Calculated properties

At the PBEsol level, Au-site Cd in TiAu₂ (I4/mmm) (site fraction 1/18) shows a substitution energy of 0.98 eV.
At the r2SCAN+rVV10 level, Br-site Se (next to 3 Sc and 1 Y) in Y₂Sc₂BBr₅ (C2/m) (site fraction 1/15) shows a substitution energy of -0.17 eV.
According to r2SCAN, Cr substituting for Fe in D019 Fe3Sn (P63/mmc) (1 in 18) has a substitution energy of 0.79 eV.
According to PBEsol, Co-site Ge in Co₂B (I4/mcm) (site fraction 1/16) has a substitution energy of 0.66 eV.
At the r2SCAN level, Y-site W in AlB2-type YB₂ (site fraction 1/18) (remark: doubtful) shows a substitution energy of 0.74 eV.
At the LDA level, Y-site Bi in CsYZnTe₃ (Cmcm) (site fraction 1/6) (remark: doubtful: it includes the strain energy of another functional's geometry) shows a substitution energy of 3.29 eV.
At the r2SCAN+SOC level, Y-site Hf (next to 3 S, 1 Se and 2 Si) in Y₄SiSeS₂ (P2/m) (site fraction 1/16) (remark: doubtful: it includes the strain energy of another functional's geometry) shows a substitution energy of 1.74 eV.
At the r2SCAN+rVV10 level, Ti-site In in CsCl-type TiRu (site fraction 1/16) (remark: doubtful: it includes the strain energy of another functional's geometry) shows a substitution energy of 1.25 eV.
At the MACE-MPA-0 (machine-learned potential) level, Li substituting for Nb in NbIr (P4/mmm) (1 in 16) shows a substitution energy of 0.83 eV.
At the optB88-vdW level, Au-site Cu (site 1 of 4) in Au₄In₃Sn₃ (P3m1) (site fraction 1/12) (remark: doubtful: it includes the strain energy of another functional's geometry) shows a substitution energy of 0.57 eV.
According to PET-OMAD-S (machine-learned potential), Ga substituting for Cu in L10 AuCu (P4/mmm) (1 in 16) (remark: doubtful: it relaxed to a cell whose proportions differ from the given one's by over 8%) has a substitution energy of -0.30 eV.
At the WC level, Sc substituting for Zr (11-fold site) in Zr6AuBi2 (P31m) (1 in 18) (remark: doubtful: it includes the strain energy of another functional's geometry) shows a substitution energy of -0.20 eV.
According to PBEsol, Al-site Zn in ordered Ga₀.₇₅Al₀.₂₅P₀.₇₅As₀.₂₅ (Pmm2) (site fraction 1/4) has a substitution energy of 1.21 eV.
According to MACE-MPA-0 (machine-learned potential), Rb substituting for K (site 2 of 2) in K2CaHfSe4 (P2/m) (1 in 8) has a substitution energy of 0.26 eV.
At the SevenNet-l3i5 (machine-learned potential) level, Si-site Ge (next to 4 Hf, 2 Si and 3 Zr) in ordered Hf₀.₅Zr₀.₅Si (Amm2) (site fraction 1/12) shows a substitution energy of 0.33 eV.
According to PBEsol, Cu-site Ag in stannite-type Cu₂ZnGeTe₄ (site fraction 1/8) has a substitution energy of 0.21 eV.